Calculated properties

* CsAu2 in P6/mmm: DFT-PBEsol (remark: doubtful) avg. Fermi velocity v_F 9.303 10⁵ m/s
* α-Zr in P63/mmc: DFT-r2SCAN (remark: doubtful) avg. Fermi velocity v_F 3.529 10⁵ m/s
* Au3Pd in Pm-3m, on the lattice of Au3Cu: DFT (LDA) avg. Fermi velocity v_F 10.16 10⁵ m/s